We ran LDA on a tin-on-magnesium substitution in La$_{4}$Mg$_{3}$ (Cmmm) (substituted fraction x = 1/12) and found that its density of states within about 0.4 eV of the Fermi level is 1.309 states/eV per atom. We ran GGA-PBEsol on a neutral carbon interstitial defect in Al$_{11}$Re$_{4}$ (P-1) (30 atoms per supercell) and found that its density of states within about 0.4 eV of the Fermi level is 0.290 states/eV per atom.